Formula, System, Functional, Length of the new Si-O bond in the product [Å], Length of the new O-H bond in the product [Å]
α-cristobalite SiO2(101) surface with 4.9 single silanols/nm², "etch step (*O)3Si(CH3) + H2O(g) → (*O)2Si(CH3)(OH) + *OH (H2O breaking the Si-O back bond), 1.63 nm² supercell", r2SCAN+rVV10, 1.67, 0.97